{"formula": "Hf₂N₂Te", "sg": "Immm", "xc": "MACE-MPA-0 (machine-learned potential)", "arithmetic mean of the Voigt and Reuss shear moduli [GPa]": 39.69, "polycrystalline Young's modulus (Hill) [GPa]": 103.6, "νH": 0.305, "polycrystalline longitudinal sound velocity [km s⁻¹]": 3.967, "transverse sound velocity vt of the polycrystalline aggregate [km s⁻¹]": 2.099, "Debye characteristic temperature from elastic data [K]": 262.3}
{"formula": "NiCu₄Sn", "sg": "F-43m", "xc": "PET-OMat-S (machine-learned potential)", "arithmetic mean of the Voigt and Reuss shear moduli [GPa]": 31.98, "polycrystalline Young's modulus (Hill) [GPa]": 88.48, "C11 [GPa]": 160.6, "C12 [GPa]": 108.9, "C44 [GPa]": 36.86, "νH": 0.383}
{"formula": "ScInSe₂", "sg": "Amm2", "xc": "DFT (PBEsol)", "arithmetic mean of the Voigt and Reuss shear moduli [GPa]": 31.88, "polycrystalline Young's modulus (Hill) [GPa]": 79.12, "νH": 0.241, "polycrystalline longitudinal sound velocity [km s⁻¹]": 3.939, "transverse sound velocity vt of the polycrystalline aggregate [km s⁻¹]": 2.302, "Debye characteristic temperature from elastic data [K]": 271.6}
{"formula": "Al3As2Sb", "sg": "P3m1", "xc": "PET-MAD-S 1.6 (machine-learned potential)", "arithmetic mean of the Voigt and Reuss shear moduli [GPa]": 34.81, "polycrystalline Young's modulus (Hill) [GPa]": 88.03, "C11 [GPa]": 110.7, "C12 [GPa]": 42.09, "C13 [GPa]": 30.07, "C33 [GPa]": 135.3}
{"formula": "Ba2HfS2Se2", "sg": "I4/mmm", "xc": "DFT (PBEsol)", "arithmetic mean of the Voigt and Reuss shear moduli [GPa]": 30.49, "polycrystalline Young's modulus (Hill) [GPa]": 78.09, "C11 [GPa]": 132.2, "C12 [GPa]": 30.46, "C13 [GPa]": 26.39}
{"formula": "V7Mo", "sg": "I4/mmm", "xc": "PET-OMat-S (machine-learned potential)", "arithmetic mean of the Voigt and Reuss shear moduli [GPa]": 17.21, "polycrystalline Young's modulus (Hill) [GPa]": 50.00, "C11 [GPa]": 200.6, "C12 [GPa]": 187.6, "C13 [GPa]": 139.5, "C33 [GPa]": 252.4}
{"formula": "Ga₇NP₃Bi₃", "sg": "R3m", "xc": "PET-OMat-S (machine-learned potential)", "arithmetic mean of the Voigt and Reuss shear moduli [GPa]": 13.05, "polycrystalline Young's modulus (Hill) [GPa]": 35.84, "C11 [GPa]": 56.27, "C12 [GPa]": 40.03, "C13 [GPa]": 37.22, "C33 [GPa]": 88.85}
{"formula": "Cd4HgSeTe4", "sg": "R3m", "xc": "Stillinger-Weber (force field)", "arithmetic mean of the Voigt and Reuss shear moduli [GPa]": 20.21, "polycrystalline Young's modulus (Hill) [GPa]": 52.66, "C11 [GPa]": 73.76, "C12 [GPa]": 31.18, "C13 [GPa]": 28.57, "C33 [GPa]": 76.73}
{"formula": "Fr4CuBr3", "sg": "Cmmm", "xc": "PET-MAD-S 1.6 (machine-learned potential)", "arithmetic mean of the Voigt and Reuss shear moduli [GPa]": 3.57, "polycrystalline Young's modulus (Hill) [GPa]": 9.66, "νH": 0.354, "polycrystalline longitudinal sound velocity [km s⁻¹]": 1.764, "transverse sound velocity vt of the polycrystalline aggregate [km s⁻¹]": 0.839, "Debye characteristic temperature from elastic data [K]": 76.82}
{"formula": "MgHgZn₂S₄", "sg": "P3m1", "xc": "PET-OMat-S (machine-learned potential)", "arithmetic mean of the Voigt and Reuss shear moduli [GPa]": 23.13, "polycrystalline Young's modulus (Hill) [GPa]": 61.37, "C11 [GPa]": 88.40, "C12 [GPa]": 43.54, "C13 [GPa]": 39.00, "C33 [GPa]": 112.2}
{"formula": "Ti3RuPt2Fe3Al3", "sg": "Imm2", "xc": "PET-OMat-S (machine-learned potential)", "arithmetic mean of the Voigt and Reuss shear moduli [GPa]": 95.44, "polycrystalline Young's modulus (Hill) [GPa]": 245.9, "maximum zone-centre phonon frequency ω_max of the modelled cell [1/cm]": 364.6, "TiRuFeAl–TiPtFeAl mixing energy (F-43m endmembers as reference) [meV/atom]": -59.40, "νH": 0.288, "polycrystalline longitudinal sound velocity [km s⁻¹]": 5.959}
{"formula": "BeAgVO₄", "sg": "I-4", "xc": "DFT (PBEsol)", "arithmetic mean of the Voigt and Reuss shear moduli [GPa]": 29.22, "polycrystalline Young's modulus (Hill) [GPa]": 78.03, "C11 [GPa]": 126.1, "C12 [GPa]": 59.87, "C13 [GPa]": 60.02}
{"formula": "Zr₄NiCu₃", "sg": "P4/mmm", "xc": "PET-OMat-S (machine-learned potential)", "arithmetic mean of the Voigt and Reuss shear moduli [GPa]": 22.58, "polycrystalline Young's modulus (Hill) [GPa]": 63.69, "C11 [GPa]": 135.7, "C12 [GPa]": 110.9, "C13 [GPa]": 111.1, "C33 [GPa]": 131.5}
{"formula": "RbK₂P", "sg": "Fm-3m", "xc": "DFT (PBEsol)", "arithmetic mean of the Voigt and Reuss shear moduli [GPa]": 9.44, "polycrystalline Young's modulus (Hill) [GPa]": 23.99, "C11 [GPa]": 24.08, "C12 [GPa]": 14.02, "C44 [GPa]": 14.38}
{"formula": "Cu₂CdSiS₂Te₂", "sg": "C2", "xc": "MACE-MPA-0 (machine-learned potential)", "arithmetic mean of the Voigt and Reuss shear moduli [GPa]": 20.12, "polycrystalline Young's modulus (Hill) [GPa]": 53.51, "maximum zone-centre phonon frequency ω_max of the modelled cell [1/cm]": 405.3, "νH": 0.330, "polycrystalline longitudinal sound velocity [km s⁻¹]": 3.958, "transverse sound velocity vt of the polycrystalline aggregate [km s⁻¹]": 1.994}
{"formula": "V₃Au₅", "sg": "Amm2", "xc": "PET-OMat-S (machine-learned potential)", "arithmetic mean of the Voigt and Reuss shear moduli [GPa]": 43.50, "polycrystalline Young's modulus (Hill) [GPa]": 117.4, "νH": 0.349, "polycrystalline longitudinal sound velocity [km s⁻¹]": 3.646, "transverse sound velocity vt of the polycrystalline aggregate [km s⁻¹]": 1.756, "Debye characteristic temperature from elastic data [K]": 229.7}
{"formula": "LiZnSeCl", "sg": "R3m", "xc": "PET-OMAD-S (machine-learned potential)", "arithmetic mean of the Voigt and Reuss shear moduli [GPa]": 13.78, "polycrystalline Young's modulus (Hill) [GPa]": 36.81, "C11 [GPa]": 75.07, "C12 [GPa]": 33.39, "C13 [GPa]": 20.47, "C33 [GPa]": 49.22}
{"formula": "LiCdAlTe₃", "sg": "Cm", "xc": "MACE-MPA-0 (machine-learned potential)", "arithmetic mean of the Voigt and Reuss shear moduli [GPa]": 12.94, "polycrystalline Young's modulus (Hill) [GPa]": 33.77, "νH": 0.305, "polycrystalline longitudinal sound velocity [km s⁻¹]": 3.193, "transverse sound velocity vt of the polycrystalline aggregate [km s⁻¹]": 1.691, "Debye characteristic temperature from elastic data [K]": 176.6}
{"formula": "V₂Mo₃", "sg": "R-3m", "xc": "MACE-MPA-0 (machine-learned potential)", "arithmetic mean of the Voigt and Reuss shear moduli [GPa]": 93.70, "polycrystalline Young's modulus (Hill) [GPa]": 252.9, "C11 [GPa]": 387.9, "C12 [GPa]": 204.7, "C13 [GPa]": 234.8, "C33 [GPa]": 398.1}
{"formula": "Ag₂TlBSe₄", "sg": "I-4", "xc": "PET-OMAD-S (machine-learned potential)", "arithmetic mean of the Voigt and Reuss shear moduli [GPa]": 17.54, "polycrystalline Young's modulus (Hill) [GPa]": 47.97, "C11 [GPa]": 78.36, "C12 [GPa]": 52.63, "C13 [GPa]": 52.21, "C33 [GPa]": 73.34}
{"formula": "CaS₂", "sg": "Immm", "xc": "MACE-MPA-0 (machine-learned potential)", "arithmetic mean of the Voigt and Reuss shear moduli [GPa]": 16.52, "polycrystalline Young's modulus (Hill) [GPa]": 44.25, "νH": 0.339, "polycrystalline longitudinal sound velocity [km s⁻¹]": 5.284, "transverse sound velocity vt of the polycrystalline aggregate [km s⁻¹]": 2.607, "Debye characteristic temperature from elastic data [K]": 303.3}
{"formula": "Pt₈Sn", "sg": "I4/mmm", "xc": "PET-OMat-S (machine-learned potential)", "arithmetic mean of the Voigt and Reuss shear moduli [GPa]": 37.80, "polycrystalline Young's modulus (Hill) [GPa]": 107.3, "C11 [GPa]": 299.8, "C12 [GPa]": 162.6, "C13 [GPa]": 205.8, "C33 [GPa]": 244.0}
{"formula": "Ga₅P₄As", "sg": "I-4", "xc": "GFN1-xTB (tight binding)", "arithmetic mean of the Voigt and Reuss shear moduli [GPa]": 36.91, "polycrystalline Young's modulus (Hill) [GPa]": 93.50, "C11 [GPa]": 108.7, "C12 [GPa]": 42.01, "C13 [GPa]": 49.43, "C33 [GPa]": 101.2}
{"formula": "Mg₂CoSn", "sg": "P6₃/mmc", "xc": "SevenNet-0 (machine-learned potential)", "arithmetic mean of the Voigt and Reuss shear moduli [GPa]": 31.68, "polycrystalline Young's modulus (Hill) [GPa]": 85.02, "C11 [GPa]": 128.0, "C12 [GPa]": 89.62, "C13 [GPa]": 51.99, "C33 [GPa]": 164.1}
{"formula": "Sr₂ZrTiO₆", "sg": "C2/m", "xc": "DFT (PBEsol)", "arithmetic mean of the Voigt and Reuss shear moduli [GPa]": 65.05, "polycrystalline Young's modulus (Hill) [GPa]": 173.1, "νH": 0.330, "polycrystalline longitudinal sound velocity [km s⁻¹]": 6.936, "transverse sound velocity vt of the polycrystalline aggregate [km s⁻¹]": 3.492}
{"formula": "HfAsSb", "sg": "P4/nmm", "xc": "PET-MAD-S 1.6 (machine-learned potential)", "arithmetic mean of the Voigt and Reuss shear moduli [GPa]": 37.00, "polycrystalline Young's modulus (Hill) [GPa]": 99.36, "C11 [GPa]": 152.3, "C12 [GPa]": 101.2, "C13 [GPa]": 65.10, "C33 [GPa]": 180.8}
{"formula": "BaScTe2F", "sg": "P4/mmm", "xc": "DFT (PBEsol)", "arithmetic mean of the Voigt and Reuss shear moduli [GPa]": 32.62, "polycrystalline Young's modulus (Hill) [GPa]": 81.68, "C11 [GPa]": 110.0, "C12 [GPa]": 29.63, "C13 [GPa]": 20.54, "C33 [GPa]": 132.8}
{"formula": "GaSBr", "sg": "Pmn21", "xc": "rVV10", "arithmetic mean of the Voigt and Reuss shear moduli [GPa]": 14.27, "polycrystalline Young's modulus (Hill) [GPa]": 35.56, "νH": 0.246}
{"formula": "YCuAg3Zn2", "sg": "Fmm2", "xc": "PET-OMat-S (machine-learned potential)", "arithmetic mean of the Voigt and Reuss shear moduli [GPa]": 20.74, "polycrystalline Young's modulus (Hill) [GPa]": 57.71, "maximum zone-centre phonon frequency ω_max of the modelled cell [1/cm]": 213.3, "YCu₄Zn₂–YAg₄Zn₂ mixing energy (I4/mmm endmembers as reference) [meV/atom]": 15.86, "νH": 0.391, "polycrystalline longitudinal sound velocity [km s⁻¹]": 3.773}
{"formula": "NbIO₄F₂", "sg": "P1", "xc": "SevenNet-0+D3(BJ) (machine-learned potential)", "arithmetic mean of the Voigt and Reuss shear moduli [GPa]": 19.37, "polycrystalline Young's modulus (Hill) [GPa]": 43.99, "maximum zone-centre phonon frequency ω_max of the modelled cell [1/cm]": 913.6, "νH": 0.135, "polycrystalline longitudinal sound velocity [km s⁻¹]": 3.221, "transverse sound velocity vt of the polycrystalline aggregate [km s⁻¹]": 2.091}
{"formula": "MgAl₂HfO₆", "sg": "R3", "xc": "DFT (PBEsol)", "arithmetic mean of the Voigt and Reuss shear moduli [GPa]": 102.5, "polycrystalline Young's modulus (Hill) [GPa]": 259.9, "C11 [GPa]": 370.5, "C12 [GPa]": 163.4, "C13 [GPa]": 95.16}
{"formula": "PbTiSe₃", "sg": "P-1", "xc": "PET-MAD-S 1.6 (machine-learned potential)", "arithmetic mean of the Voigt and Reuss shear moduli [GPa]": 13.80, "polycrystalline Young's modulus (Hill) [GPa]": 35.64, "maximum zone-centre phonon frequency ω_max of the modelled cell [1/cm]": 331.2, "νH": 0.291, "polycrystalline longitudinal sound velocity [km s⁻¹]": 2.742, "transverse sound velocity vt of the polycrystalline aggregate [km s⁻¹]": 1.488}